Simulation summary

Compound & Symmetry & Theory & Electron band mass [m0] \\
\hline
K2HgTeSe & P21/m & r²SCAN+rVV10 & 0.33 \\
heideite (FeTi$_{2}$S$_{4}$) & - & HSE & 0.55 \\
trigonal RbSnVCl$_{6}$ & P312 & r²SCAN+U+rVV10 & 5.10 \\
monoclinic BaWN$_{3}$ & C2/m & r²SCAN & 2.80 \\
monoclinic SrBiMnSbO$_{6}$ & Pc & r²SCAN+U & 1.10 \\
monoclinic Na$_{2}$PmYS$_{4}$ & P2/m & r²SCAN & 0.60 \\
rhombohedral Bi$_{2}$MgSnO$_{6}$ & R3 & r²SCAN & 0.76 \\
trigonal CsLuMo$_{2}$O$_{8}$ & P$\bar{3}$m1 & r²SCAN & 1.60 \\
C15H12ClNO2 & C2 & r²SCAN+rVV10 & 4.10 \\
tetragonal CeGdCu$_{2}$O$_{2}$Se$_{2}$ & P4mm & r²SCAN & 1.30 \\
Sr4AsCl5 & C2/m & r²SCAN+rVV10 & 1.00 \\
trigonal CsPbInCl$_{6}$ & P312 & r²SCAN+rVV10 & 1.30 \\
Ag2Al2SnS6 & C2/m & r²SCAN & 0.54 \\
orthorhombic chromium(III) oxide chloride & Pmmn & r²SCAN+U+rVV10 & 1.90 \\
triclinic Sm$_{3}$AuO$_{6}$ & P$\bar{1}$ & r²SCAN & 2.00 \\
cubic Fr$_{2}$AgGaCl$_{6}$ & Fm$\bar{3}$m & r²SCAN+rVV10 & 0.30 \\